Relaxed structures from a DFT study of these cases:
- W on Ga's site near the interface of amorphous Al2O3 on amorphous InGa3Zn2O8
- W on Ga's site with added H near the interface of amorphous Al2O3 on amorphous InGa3Zn2O8

They can include metastable forms and reference structures, such as a clean host or a free molecule. Learned potentials proposed many of the starting structures, and made any amorphous part.

A periodic cell (Al52Ga29HIn10O158WZn20, charge +4), relaxed in r2SCAN:
271
Lattice="11 0 0 0 11 0 0 0 25.3497" pbc="T T T"
O 7.912 9.401 0.236
Ga 8.333 3.926 0.307
O 0.334 9.96 0.339
In 2.552 3.934 0.453
Zn 7.665 0.369 0.642
O 5.596 7.198 0.635
Zn 3.659 0.686 0.719
Ga 9.637 9.123 0.938
Ga 5.557 5.253 0.958
Ga 3.475 7.371 1.036
O 8.971 5.5 1.086
O 5.884 3.218 1.22
O 3.706 5.492 1.201
In 0.009 6.232 1.226
O 1.56 7.772 1.229
O 9.022 2.808 1.615
O 3.048 2.316 1.669
Zn 10.957 2.926 1.76
O 3.325 10.142 1.783
O 0.454 1.049 1.865
O 6.314 0.332 2.046
Zn 1.482 9.721 1.976
O 9.067 10.59 2.126
O 0.802 4.547 2.322
O 9.889 7.796 2.31
Ga 6.024 2.031 2.594
Zn 8.322 6.369 2.74
O 6.008 5.508 2.801
O 3.995 7.861 2.804
O 7.273 7.988 3.062
Ga 10.341 0.39 3.21
Zn 8.674 3.497 3.343
In 7.334 10.019 3.34
Ga 2.761 1.94 3.418
Ga 5.655 7.264 3.368
Ga 3.878 9.906 3.505
O 0.408 9.835 3.68
O 4.615 2.434 3.831
Zn 4.751 4.453 3.785
O 1.031 6.796 3.948
Ga 10.725 8.084 3.932
O 7.226 2.297 3.986
Ga 1.305 4.891 4.059
O 2.778 0.315 4.196
O 8.688 5.146 4.231
O 9.935 1.837 4.327
Zn 2.873 7.211 4.368
O 5.5 9.985 4.376
O 1.748 2.999 4.482
O 3.176 5.245 4.668
O 8.614 10.612 4.927
O 3.164 8.939 5.139
O 5.271 7.306 5.209
Ga 8.236 1.415 5.316
Zn 1.661 10.161 5.265
Ga 5.437 2.301 5.54
O 9.902 7.902 5.524
O 5.801 4.143 5.565
Zn 10.625 2.985 5.783
O 0.528 4.72 5.794
Ga 4.965 9.053 5.939
In 7.692 4.941 6.069
Zn 4.702 5.791 6.2
O 6.619 1.143 6.323
In 2.431 3.741 6.417
O 8.708 2.857 6.517
Zn 10.669 6.322 6.487
In 8.862 9.31 6.565
O 3.946 2.261 6.688
O 0.663 10.078 6.876
O 6.813 8.948 6.99
O 0.93 2.437 7.301
O 9.031 5.804 7.306
O 4.63 10.36 7.267
O 6.138 5.859 7.544
O 1.1 7.119 7.544
O 3.555 5.042 7.635
Zn 1.441 0.592 7.654
Ga 6.447 10.712 7.736
O 8.413 0.087 7.935
Ga 0.595 8.716 8.152
Ga 4.288 1.625 8.369
In 7.87 2.263 8.43
Zn 2.694 6.604 8.444
O 4.029 8.02 8.407
O 9.73 8.874 8.522
Ga 5.218 4.632 8.726
In 6.12 7.642 8.666
O 2.975 0.409 8.934
O 6.012 1.21 8.889
Ga 0.227 2.658 9.017
Zn 8.803 5.19 9.06
Ga 4.045 9.732 9.106
O 6.986 4.019 9.219
O 0.037 0.79 9.262
O 9.58 3.306 9.406
O 4.264 3.127 9.474
Ga 9.461 10.744 9.488
O 5.956 9.718 9.557
O 1.259 9.207 9.803
O 1.529 3.647 9.882
O 7.647 6.969 9.888
O 5.067 5.93 10.089
O 10.149 6.282 10.148
Ga 9.231 7.847 10.104
Zn 1.558 0.092 10.41
O 8.286 1.006 10.39
O 2.217 6.51 10.432
Zn 6.463 0.267 10.686
Ga 3.062 3.097 10.844
Zn 6.888 5.385 10.907
In 0.556 5.141 11.01
O 3.534 9.534 11.031
O 9.451 9.494 10.95
Ga 2.098 8.288 11.217
Ga 3.803 6.034 11.414
In 9.076 2.518 11.517
O 2.712 1.446 11.565
O 0.222 0.332 11.99
O 10.852 3.322 12.022
O 8.116 4.323 11.964
O 3.537 4.348 12.123
H 4.746 8.653 12.246
O 5.651 0.805 12.366
Zn 3.969 10.884 12.438
O 5.864 6.097 12.543
O 7.904 8.099 12.485
Ga 10.452 9.756 12.478
O 0.715 8.361 12.584
O 3.069 7.26 12.677
Ga 1.525 1.15 12.975
O 0.672 5.449 13.092
O 5.109 8.656 13.159
O 8.278 1.581 13.465
W 6.678 7.495 13.513
Ga 6.418 1.81 13.679
Al 0.092 3.886 13.698
Al 7.948 4.439 13.689
Zn 4.703 4.636 13.726
O 2.487 10.774 13.735
Al 0.949 7.008 13.77
O 6.377 3.643 13.969
O 1.138 2.48 14.09
O 9.867 10.173 14.234
Al 3.692 7.649 14.331
O 7.874 6.105 14.38
O 9.471 3.944 14.477
Ga 9.251 0.858 14.848
O 10.553 7.365 14.821
O 4.952 6.481 14.857
O 2.232 6.664 14.986
O 6.868 8.411 15.046
O 3.544 3.957 15.283
O 5.52 1.582 15.361
O 3.551 9.033 15.411
Al 10.329 9.016 15.521
Al 2.402 10.415 15.49
Al 9.087 6.683 15.601
O 0.692 4.194 15.727
Al 2.254 5.09 15.784
Al 1.182 2.358 15.883
O 10.393 1.875 16.009
O 2.37 1.101 16.076
O 0.804 9.741 16.106
O 8.014 0.376 16.166
Al 4.736 3.036 16.237
Al 9.823 3.696 16.321
O 8.945 8.313 16.378
Al 6.236 0.418 16.465
Al 5.316 6.195 16.548
O 9.088 5.336 16.72
O 8.133 3.067 16.846
O 5.725 4.47 16.791
Al 7.221 8.583 16.82
O 5.783 9.789 16.781
Al 4.21 9.105 17.137
O 6.91 6.688 17.159
Al 7.447 4.653 17.298
O 4.257 7.345 17.376
O 2.534 5.261 17.521
O 2.956 10.253 17.498
Al 8.203 1.502 17.609
O 4.273 2.191 17.696
O 1.53 2.662 17.764
Al 2.734 1.136 17.945
Al 1.162 9.68 17.914
O 6.554 1.084 18.079
O 10.341 3.575 18.204
O 1.545 7.985 18.213
Al 2.815 6.832 18.288
Al 1.247 4.362 18.477
O 10.472 9.238 18.536
O 1.051 0.35 18.6
O 9.473 0.957 18.643
Al 0.008 1.913 18.639
O 0.246 5.81 18.631
O 7.206 8.703 18.592
O 7.69 4.892 19.028
Al 7.428 6.935 19.013
Al 9.598 5.135 19.08
Al 10.873 7.534 19.091
Al 5.198 1.696 19.226
O 9.153 6.918 19.207
O 4.719 9.268 19.5
Al 9.569 10.374 19.527
O 3.484 0.978 19.639
Al 6.461 9.828 19.795
O 3.483 6.737 19.881
O 6.04 6.462 20.034
O 6.132 2.919 20.191
O 1.985 4.29 20.151
O 0.589 1.998 20.304
O 8.078 10.334 20.376
Al 1.105 0.24 20.543
O 5.775 0.437 20.46
Al 6.237 4.71 20.566
Al 4.911 7.775 20.623
O 2.173 9.788 20.557
Al 3.868 10.491 20.634
O 9.964 4.735 20.749
O 0.349 7.489 20.792
O 10.548 10.495 20.933
Al 3.032 5.489 20.998
O 6.394 8.758 21.319
Al 1.444 3.054 21.352
O 4.501 4.601 21.401
Al 6.739 1.715 21.562
Al 1.832 8.226 21.62
Al 0.205 5.842 21.689
O 3.706 8.314 21.883
O 8.405 2.415 21.972
O 7.316 4.957 22.019
Al 7.751 9.687 22.01
O 1.948 6.299 22.105
Al 8.975 4.271 22.155
O 1.178 0.522 22.318
O 2.848 2.502 22.302
O 4.037 10.977 22.438
O 0.575 4.036 22.477
Al 4.294 3.424 22.707
Al 10.764 10.315 22.709
O 7.066 0.172 22.764
O 9.223 9.128 22.802
O 5.766 2.491 22.856
O 9.87 6.011 22.873
Al 2.652 0.878 23.099
O 0.96 8.948 23.094
O 5.129 6.478 23.219
Al 6.678 5.825 23.443
Al 4.306 7.956 23.497
Al 5.455 10.861 23.532
Al 8.843 1.818 23.597
Al 9.358 7.515 23.596
O 10.12 0.618 23.968
O 9.377 3.636 23.955
O 7.664 7.189 24.01
Al 0.143 4.01 24.144
O 5.534 9.171 24.065
O 4.176 3.573 24.458
O 2.217 0.584 24.742
O 3.007 8.064 24.665
Al 5.8 2.626 24.777
O 6.723 4.64 24.814
Al 1.19 8.467 24.833
O 5.162 0.921 24.889
O 7.615 1.985 24.87
O 1.019 5.234 25.011
O 10.403 7.763 25.002
Al 6.685 8.251 25.08
O 0.636 2.658 25.164
Al 0.541 0.812 25.337

A periodic cell (Al52Ga29HIn10O158WZn20, charge +4), relaxed in r2SCAN:
271
Lattice="11 0 0 0 11 0 0 0 25.3497" pbc="T T T"
Al 0.536 0.823 0.002
O 7.909 9.414 0.234
Ga 8.318 3.937 0.32
O 0.331 9.971 0.346
In 2.54 3.941 0.471
Zn 7.668 0.381 0.643
O 5.577 7.206 0.614
Zn 3.653 0.694 0.721
Ga 9.633 9.131 0.942
Ga 5.547 5.263 0.957
Ga 3.469 7.382 1.03
O 8.966 5.511 1.089
O 5.886 3.229 1.223
O 3.698 5.503 1.202
In 0.006 6.241 1.235
O 1.556 7.783 1.229
O 9.006 2.822 1.63
O 3.052 2.321 1.675
Zn 10.942 2.931 1.781
O 3.324 10.151 1.785
O 0.451 1.057 1.874
O 6.314 0.339 2.041
Zn 1.482 9.729 1.981
O 9.067 10.6 2.123
O 0.804 4.549 2.325
O 9.888 7.803 2.314
Ga 6.025 2.036 2.592
Zn 8.32 6.375 2.749
O 6.011 5.52 2.791
O 3.995 7.872 2.796
O 7.268 8.002 3.027
Ga 10.34 0.389 3.219
In 7.336 10.029 3.336
Ga 2.773 1.941 3.423
Zn 8.664 3.509 3.363
Ga 5.656 7.276 3.355
Ga 3.88 9.911 3.507
O 0.41 9.837 3.684
O 4.624 2.439 3.834
Zn 4.766 4.458 3.787
O 1.033 6.797 3.944
Ga 10.728 8.086 3.934
O 7.222 2.29 3.993
Ga 1.319 4.891 4.061
O 2.78 0.317 4.201
O 8.681 5.16 4.247
O 9.942 1.847 4.322
Zn 2.875 7.218 4.359
O 5.506 9.997 4.372
O 1.763 3.003 4.483
O 3.188 5.255 4.655
O 8.63 10.616 4.915
O 3.173 8.94 5.139
O 5.288 7.317 5.193
Ga 8.252 1.417 5.318
Zn 1.668 10.161 5.272
Ga 5.468 2.31 5.538
O 9.898 7.891 5.52
O 5.818 4.154 5.562
Zn 10.633 2.986 5.791
O 0.543 4.717 5.794
Ga 4.985 9.054 5.934
In 7.701 4.958 6.101
Zn 4.705 5.806 6.179
O 6.644 1.151 6.342
In 2.443 3.727 6.42
O 8.724 2.862 6.509
Zn 10.678 6.315 6.479
In 8.876 9.313 6.56
O 3.982 2.272 6.69
O 0.645 10.06 6.868
O 6.833 8.943 6.992
O 0.943 2.415 7.288
O 9.059 5.801 7.336
O 4.652 10.35 7.258
O 6.145 5.892 7.52
O 3.567 5.048 7.614
O 1.1 7.096 7.554
Zn 1.435 0.563 7.667
Ga 6.463 10.698 7.745
O 8.445 0.074 7.927
Ga 0.603 8.699 8.15
Ga 4.314 1.631 8.373
In 7.885 2.233 8.413
Zn 2.708 6.601 8.443
O 4.035 8.017 8.425
O 9.729 8.851 8.522
Ga 5.229 4.633 8.678
In 6.132 7.641 8.689
O 2.99 0.417 8.89
O 6.03 1.189 8.907
Ga 0.269 2.638 9.015
O 7.005 4.014 9.125
Zn 8.848 5.148 9.077
Ga 4.051 9.74 9.096
O 0.081 0.772 9.292
O 9.604 3.257 9.386
O 4.296 3.141 9.464
Ga 9.506 10.709 9.484
O 5.956 9.7 9.557
O 1.562 3.678 9.835
O 1.223 9.183 9.802
O 7.657 6.954 9.92
O 5.096 5.907 10.064
Ga 9.248 7.835 10.095
O 10.116 6.244 10.252
Zn 1.674 0.068 10.445
O 8.308 0.932 10.389
O 2.252 6.516 10.438
Zn 6.473 0.227 10.708
Ga 3.087 3.127 10.83
Zn 6.891 5.314 10.859
In 0.624 5.151 11.005
O 9.511 9.464 10.968
O 3.425 9.639 10.982
Ga 2.112 8.293 11.216
Ga 3.867 6.087 11.42
O 2.742 1.498 11.536
In 9.188 2.41 11.468
O 8.043 4.125 11.859
O 0.286 0.363 12.025
O 10.891 3.341 11.993
O 3.539 4.395 12.119
O 5.662 0.682 12.41
O 7.641 8.354 12.405
O 5.836 6.146 12.495
Ga 10.502 9.796 12.492
O 0.744 8.382 12.597
Zn 4.14 10.486 12.594
O 3.139 7.318 12.661
Ga 1.663 1.147 12.977
O 0.562 5.487 13.099
H 8.881 6.21 13.061
W 6.481 7.61 13.416
O 8.245 1.634 13.464
O 5.114 8.76 13.463
Al 7.98 4.188 13.586
Ga 6.366 1.769 13.674
Al 0.114 3.862 13.684
Zn 4.65 4.618 13.751
O 8.264 6.032 13.789
Al 0.853 7.039 13.791
O 2.574 10.767 13.778
O 6.34 3.629 13.968
O 1.156 2.461 14.089
O 9.875 10.235 14.244
O 9.483 3.782 14.426
Al 3.631 7.646 14.362
Ga 9.262 0.927 14.839
O 10.44 7.49 14.758
O 4.88 6.44 14.874
O 2.158 6.664 14.961
O 7.226 7.772 15.12
O 3.502 3.942 15.305
O 5.493 1.549 15.376
Al 8.892 6.868 15.442
O 3.469 8.996 15.479
Al 2.403 10.435 15.534
Al 10.318 9.102 15.566
O 0.659 4.213 15.696
Al 2.219 5.1 15.784
Al 1.167 2.376 15.884
O 10.391 1.892 16.049
O 8.012 0.414 16.138
O 2.362 1.128 16.103
Al 4.713 3.02 16.247
O 0.804 9.785 16.153
Al 9.776 3.743 16.282
Al 6.249 0.348 16.425
O 8.905 5.391 16.433
O 9.001 8.417 16.506
Al 5.273 6.182 16.573
O 5.842 9.657 16.587
O 5.703 4.46 16.777
O 8.107 3.085 16.873
Al 7.256 8.5 16.874
Al 4.226 9.102 17.151
Al 7.423 4.69 17.289
O 6.834 6.659 17.288
O 4.237 7.346 17.398
O 2.497 5.293 17.519
O 2.997 10.29 17.52
Al 8.159 1.507 17.605
O 4.259 2.22 17.729
O 1.504 2.705 17.767
Al 2.721 1.169 17.965
Al 1.169 9.705 17.958
O 6.511 0.986 18.064
O 10.302 3.643 18.172
O 1.537 8.006 18.235
Al 2.797 6.851 18.308
Al 1.213 4.398 18.479
O 1.044 0.389 18.601
O 9.44 0.988 18.646
Al 10.973 1.953 18.611
O 0.203 5.842 18.629
O 7.168 8.704 18.626
O 10.486 9.274 18.599
O 7.713 4.9 19.025
Al 9.582 5.151 19.145
Al 7.403 6.928 19.072
Al 10.85 7.561 19.11
Al 5.182 1.69 19.235
O 9.13 6.936 19.254
O 4.709 9.286 19.489
Al 9.552 10.414 19.544
O 3.466 0.994 19.663
Al 6.446 9.851 19.809
O 3.477 6.75 19.897
O 6.026 6.451 20.088
O 6.136 2.92 20.182
O 1.955 4.33 20.158
O 0.555 2.04 20.289
O 8.062 10.354 20.388
Al 1.08 0.282 20.542
O 5.761 0.451 20.479
O 2.136 9.81 20.548
Al 6.207 4.701 20.599
Al 4.904 7.786 20.639
Al 3.838 10.493 20.646
O 9.97 4.73 20.787
O 0.341 7.491 20.809
Al 3.02 5.505 21.015
O 10.521 10.55 20.953
O 6.377 8.777 21.328
Al 1.423 3.074 21.351
O 4.48 4.593 21.407
Al 6.733 1.721 21.57
Al 1.814 8.249 21.626
Al 0.209 5.854 21.724
O 3.692 8.367 21.876
O 8.395 2.426 21.984
O 7.303 4.96 22.035
Al 7.74 9.7 22.02
O 1.953 6.328 22.129
Al 8.961 4.281 22.182
O 1.164 0.558 22.316
O 2.831 2.517 22.299
O 4.019 10.994 22.446
O 0.591 4.061 22.501
Al 4.275 3.425 22.718
Al 10.753 10.341 22.718
O 7.057 0.186 22.774
O 9.215 9.142 22.807
O 5.754 2.502 22.857
O 9.858 6.024 22.889
Al 2.638 0.899 23.103
O 0.951 8.978 23.098
O 5.117 6.511 23.173
Al 6.658 5.847 23.444
Al 4.293 7.983 23.491
Al 5.442 10.88 23.536
Al 8.836 1.83 23.607
Al 9.345 7.531 23.604
O 10.112 0.632 23.982
O 9.374 3.646 23.965
O 7.648 7.207 24.009
O 5.522 9.19 24.069
Al 0.139 4.02 24.162
O 4.164 3.583 24.466
O 2.207 0.597 24.745
O 2.996 8.078 24.66
Al 5.792 2.639 24.781
O 6.709 4.659 24.813
Al 1.181 8.483 24.835
O 5.153 0.937 24.892
O 7.607 2.002 24.875
O 1.014 5.247 25.022
O 10.397 7.777 25.005
Al 6.674 8.271 25.084
O 0.628 2.669 25.181

A periodic cell (Al52Ga29In10O158WZn20, charge +3), relaxed in HSE06:
270
Lattice="11 0 0 0 11 0 0 0 25.3497" pbc="T T T"
O 7.918 9.39 0.223
Ga 8.345 3.966 0.3
O 0.329 9.957 0.324
In 2.567 3.929 0.427
Zn 7.649 0.351 0.63
O 5.598 7.197 0.591
Zn 3.643 0.695 0.71
Ga 5.556 5.261 0.942
Ga 9.638 9.117 0.935
Ga 3.478 7.371 1.007
O 3.707 5.497 1.144
O 8.979 5.536 1.073
O 5.88 3.216 1.207
In 0.016 6.237 1.226
O 1.562 7.77 1.2
O 9.032 2.86 1.601
O 3.028 2.329 1.668
Zn 10.973 2.935 1.734
O 0.425 1.05 1.833
O 3.315 10.158 1.787
Zn 1.476 9.724 1.961
O 6.33 0.344 2.055
O 9.065 10.579 2.125
O 0.776 4.563 2.341
O 9.906 7.804 2.309
Ga 6.048 2.046 2.592
Zn 8.327 6.382 2.745
O 5.99 5.527 2.776
O 4.002 7.862 2.762
O 7.264 8.002 3.034
Ga 10.336 0.4 3.197
In 7.338 10.024 3.341
Ga 2.792 1.969 3.429
Zn 8.694 3.499 3.356
Ga 5.651 7.281 3.356
Ga 3.877 9.929 3.501
O 0.407 9.849 3.667
O 4.642 2.445 3.827
Zn 4.768 4.469 3.803
O 1.027 6.811 3.947
Ga 10.727 8.1 3.939
O 7.249 2.304 3.968
Ga 1.318 4.901 4.067
O 2.788 0.341 4.185
O 8.65 5.157 4.235
O 9.942 1.837 4.327
Zn 2.877 7.226 4.331
O 5.505 9.966 4.348
O 1.79 3.026 4.493
O 3.183 5.274 4.645
O 8.596 10.618 4.93
O 3.168 8.957 5.095
O 5.257 7.318 5.188
Ga 8.222 1.419 5.317
Zn 1.671 10.18 5.257
O 9.894 7.928 5.523
Ga 5.42 2.316 5.561
O 5.809 4.149 5.565
Zn 10.601 2.99 5.83
O 0.525 4.719 5.782
Ga 4.97 9.06 5.926
In 7.685 4.944 6.083
Zn 4.695 5.808 6.202
O 6.602 1.145 6.304
In 2.408 3.749 6.447
O 8.688 2.847 6.516
Zn 10.669 6.33 6.493
In 8.843 9.323 6.573
O 3.943 2.292 6.705
O 0.673 10.1 6.861
O 6.815 8.957 6.995
O 4.635 10.353 7.237
O 0.91 2.462 7.335
O 9.046 5.762 7.301
O 6.134 5.889 7.534
O 1.103 7.132 7.53
O 3.542 5.063 7.619
Zn 1.399 0.604 7.708
Ga 6.429 10.719 7.744
O 8.404 0.101 7.952
Ga 0.584 8.728 8.123
Ga 4.284 1.667 8.395
In 7.864 2.267 8.444
O 4.027 8.039 8.383
Zn 2.689 6.62 8.471
O 9.72 8.888 8.503
Ga 5.222 4.666 8.733
In 6.102 7.658 8.682
O 2.987 0.426 8.89
O 6.005 1.223 8.886
Ga 0.227 2.669 9.077
Zn 8.79 5.195 9.074
Ga 4.027 9.746 9.091
O 6.982 4.033 9.177
O 0.054 0.804 9.309
O 9.559 3.295 9.399
O 4.255 3.176 9.469
O 5.927 9.734 9.539
Ga 9.473 10.769 9.507
O 1.211 9.196 9.769
O 1.519 3.712 9.877
O 7.659 6.989 9.867
O 5.063 5.975 10.072
Ga 9.245 7.866 10.087
O 10.149 6.294 10.158
O 8.28 1.019 10.405
Zn 1.677 0.066 10.459
O 2.261 6.531 10.455
Zn 6.456 0.252 10.711
Ga 3.054 3.16 10.851
Zn 6.854 5.469 10.947
In 0.574 5.186 11.026
O 9.454 9.503 10.952
O 3.4 9.616 10.972
Ga 2.064 8.296 11.195
O 2.718 1.525 11.527
In 9.034 2.555 11.52
Ga 3.869 6.112 11.493
O 0.356 0.279 12.034
O 10.809 3.354 11.987
O 8.058 4.336 11.95
O 3.546 4.4 12.121
O 5.673 0.674 12.431
O 7.635 8.257 12.437
O 5.737 6.121 12.544
O 0.674 8.332 12.538
Ga 10.48 9.766 12.472
Zn 4.2 10.379 12.624
O 2.95 7.272 12.75
Ga 1.694 1.113 12.986
O 0.705 5.418 13.099
O 4.998 8.623 13.322
O 8.283 1.578 13.462
W 6.506 7.599 13.526
Ga 6.415 1.772 13.68
Al 0.091 3.853 13.666
Al 7.924 4.465 13.679
Zn 4.705 4.619 13.737
Al 1.021 6.995 13.729
O 2.618 10.748 13.789
O 6.374 3.609 13.956
O 1.117 2.429 14.069
O 9.885 10.167 14.235
O 7.842 6.133 14.306
O 9.468 3.953 14.446
Al 3.679 7.653 14.374
Ga 9.258 0.845 14.834
O 10.572 7.362 14.762
O 4.923 6.458 14.9
O 2.221 6.644 15.033
O 6.918 8.382 15.092
O 3.544 3.926 15.301
O 5.535 1.567 15.381
Al 9.073 6.688 15.504
O 3.525 8.995 15.509
Al 10.355 8.987 15.498
Al 2.42 10.398 15.531
O 0.695 4.164 15.725
Al 2.255 5.064 15.787
Al 1.164 2.341 15.864
O 10.377 1.878 16.007
O 2.346 1.088 16.096
O 0.809 9.729 16.12
O 8.023 0.382 16.164
Al 4.753 3.024 16.244
Al 9.824 3.713 16.289
O 8.994 8.284 16.384
Al 6.253 0.403 16.478
Al 5.315 6.187 16.573
O 9.089 5.354 16.664
O 8.146 3.088 16.843
O 5.733 4.46 16.802
Al 7.261 8.554 16.825
O 5.8 9.779 16.815
O 6.914 6.66 17.187
Al 4.226 9.099 17.204
Al 7.465 4.681 17.278
O 4.272 7.331 17.425
O 2.526 5.249 17.529
O 2.961 10.261 17.534
Al 8.22 1.519 17.584
O 4.276 2.18 17.701
O 1.526 2.654 17.772
Al 2.729 1.137 17.95
Al 1.163 9.675 17.92
O 6.575 1.099 18.077
O 10.349 3.589 18.201
O 1.549 7.984 18.237
Al 2.808 6.819 18.29
Al 1.237 4.355 18.472
O 1.044 0.346 18.611
O 9.475 0.967 18.637
Al 0.01 1.919 18.631
O 7.22 8.678 18.599
O 10.479 9.236 18.555
O 0.252 5.809 18.652
O 7.705 4.888 19.022
Al 7.436 6.911 19.015
Al 9.606 5.131 19.084
Al 10.873 7.532 19.096
Al 5.207 1.688 19.216
O 9.159 6.907 19.224
O 4.721 9.26 19.485
Al 9.576 10.388 19.518
O 3.488 0.979 19.645
Al 6.467 9.815 19.779
O 3.485 6.727 19.886
O 6.048 6.448 20.045
O 6.13 2.91 20.199
O 1.984 4.29 20.153
O 0.588 1.999 20.302
O 5.778 0.425 20.446
O 8.082 10.331 20.36
Al 1.103 0.241 20.535
Al 6.237 4.699 20.568
Al 4.915 7.764 20.615
O 2.174 9.791 20.563
Al 3.869 10.488 20.623
O 9.966 4.728 20.755
O 0.35 7.486 20.799
O 10.542 10.508 20.933
Al 3.032 5.482 20.999
Al 1.443 3.054 21.344
O 6.395 8.759 21.304
O 4.499 4.589 21.405
Al 6.743 1.706 21.553
Al 1.834 8.223 21.612
Al 0.209 5.839 21.68
O 3.709 8.319 21.87
O 8.403 2.416 21.975
O 7.315 4.949 22.021
Al 7.752 9.687 21.99
O 1.95 6.297 22.101
Al 8.975 4.271 22.154
O 1.174 0.52 22.311
O 2.843 2.497 22.299
O 4.036 10.979 22.428
O 0.582 4.037 22.474
O 7.067 0.168 22.745
Al 4.299 3.4 22.695
Al 10.764 10.316 22.699
O 9.221 9.128 22.788
O 5.765 2.466 22.852
O 9.877 6.009 22.87
Al 2.648 0.871 23.086
O 0.957 8.948 23.085
O 5.139 6.494 23.189
Al 6.677 5.83 23.433
Al 4.313 7.966 23.483
Al 5.457 10.871 23.514
Al 8.842 1.823 23.596
Al 9.366 7.518 23.582
O 10.117 0.62 23.956
O 9.378 3.64 23.952
O 7.67 7.192 23.984
O 5.542 9.18 24.046
Al 0.145 4.009 24.135
O 4.183 3.556 24.442
O 3.011 8.076 24.647
O 2.211 0.583 24.726
Al 5.806 2.611 24.774
O 6.731 4.653 24.811
Al 1.187 8.47 24.82
O 5.163 0.91 24.885
O 7.615 1.973 24.863
O 1.018 5.213 25.024
O 10.405 7.765 24.99
O 0.642 2.653 25.142
Al 6.691 8.25 25.053
Al 0.534 0.81 25.319
